First-principles data

- Pt2Ni3Pb4 (P3m1): MACE-MPA-0 (machine-learned potential) lowest optical phonon at the zone centre (negative if imaginary) 42.61 cm⁻¹
- SnZn$_5$Se$_2$Te$_4$ (#156): PET-MAD-S 1.6 (machine-learned potential) lowest optical phonon at the zone centre (negative if imaginary) 24.35 cm⁻¹
- LaMgPO (R-3m): MACE-MPA-0 (machine-learned potential) lowest optical phonon at the zone centre (negative if imaginary) 79.19 cm⁻¹
- RbUF$_6$ (#148): DFT (PBEsol) lowest optical phonon at the zone centre (negative if imaginary) 51.22 cm⁻¹
- CuCoAl$_2$ (#123): DFT (PBEsol) lowest optical phonon at the zone centre (negative if imaginary) 109.8 cm⁻¹
- HgCd2S2Se (P3m1): DFT (PBEsol) lowest optical phonon at the zone centre (negative if imaginary) 25.39 cm⁻¹
- HfNbS$_4$ (#164): rVV10 lowest optical phonon at the zone centre (negative if imaginary) 19.07 cm⁻¹
- HfFe$_2$Ge (#225): vdW-DF lowest optical phonon at the zone centre (negative if imaginary) 193.2 cm⁻¹
- GaIn3AlN5 (Imm2): SevenNet-l3i5 (machine-learned potential) lowest optical phonon at the zone centre (negative if imaginary) 81.59 cm⁻¹
- Nb$_2$RuTi$_3$ (#194): hybrid DFT (HSE06) lowest optical phonon at the zone centre (negative if imaginary) 124.0 cm⁻¹
- Nb$_3$Mn (#129): PET-OMat-S (machine-learned potential) (remark: not the ground state) lowest optical phonon at the zone centre (negative if imaginary) 15.97 cm⁻¹
- CaAl$_2$S$_4$ (calcium thioaluminate) (#97): DFT (PBEsol) lowest optical phonon at the zone centre (negative if imaginary) 74.10 cm⁻¹, mean electronic relative permittivity 5.277, long-wavelength refractive index (mean over directions) 2.297, birefringence (extraordinary less ordinary index) 0.131
- rocksalt thallium(I) chloride (#225), biaxial ε$_∥$ = +2%, (110) plane: DFT (PBEsol) lowest optical phonon at the zone centre (negative if imaginary) 59.17 cm⁻¹, mean electronic relative permittivity 4.564, long-wavelength refractive index (mean over directions) 2.136; vs lab value: unstrained TlCl (Pm-3m): electronic permittivity 5.1 (table mostly at 300 K), refractive index 2.247 (at 589 nm, 298 K)
- Co$_3$Pd$_8$ (#12): EAM (force field) lowest optical phonon at the zone centre (negative if imaginary) 71.03 cm⁻¹
- Ba$_4$CuO$_5$ (#87): MACE-MPA-0 (machine-learned potential) lowest optical phonon at the zone centre (negative if imaginary) -199.7 cm⁻¹
- Cu$_8$Ru (#139): MACE-MPA-0 (machine-learned potential) lowest optical phonon at the zone centre (negative if imaginary) 122.5 cm⁻¹